First-principles data

r2SCAN meta-GGA run on RuO2 (P42/mnm), H substituting for O, 1 in 16 finished: average DOS within approximately ±0.4 eV of the Fermi level = 0.592 states/eV per atom
DFT-LDA run on Ni2In3Bi (Fmm2) finished: calculated Eg = 0.0 eV
PET-OMat-S (machine-learned potential) run on tetragonal FeCo₂Pt (P4mm) finished: elastic constant C44 = 100.5 GPa, VRH Poisson's ratio = 0.321, vL (polycrystal) = 4.773 km s⁻¹, polycrystalline shear wave velocity = 2.450 km s⁻¹, elastic Debye temperature θD = 352.5 K
r2SCAN meta-GGA run on gittinsite (CaZrSi₂O₇), Ga-on-Si substitution, substituted fraction x = 1/6 finished: total spin moment ms of the cell = 1 Bohr magnetons, highest spin magnetic moment among all atomic sites = 0.679 Bohr magnetons
HISS run on SrNiTeO6 (P312) finished: calculated Eg = 4.0 eV
TPSS run on A15 V₃Al finished: average DOS within approximately ±0.4 eV of the Fermi level = 1.481 states/eV per atom
PET-OMat-S (machine-learned potential) run on cubic TiFe₂Rh(110) surface (F4̄3m), slab thickness = 4.2 Å finished: surface energy γ = 2.0 J/m²
TPSS run on monoclinic Ba₂SrMg₂As₄ (C2/m) (remark: doubtful: it includes the strain energy of another functional's geometry) finished: energy relative to the composition-weighted average of Ba₃Mg₂As₄ and Sr₃Mg₂As₄ in their C2/m forms = -13.12 meV atom⁻¹
SevenNet-0 (machine-learned potential) run on monoclinic ordered In₀.₅Al₀.₅S (C2/m) finished: E_form = -0.8 eV atom⁻¹
HSE06 hybrid DFT run on Si2GeSn (P2/m) finished: calculated smallest direct gap = 0.443 eV
r2SCAN meta-GGA run on cubic Sc₃AlO (Pm3̄m), Ge-on-Al substitution, substituted fraction x = 1/8 finished: substitution energy E_sub = -0.3 eV
vdW-DF run on tetragonal YTaAl(100) surface (P4/nmm), slab thickness = 4.1 Å (remark: doubtful: it includes the strain energy of another functional's geometry) finished: surface energy γ = 1.5 J/m²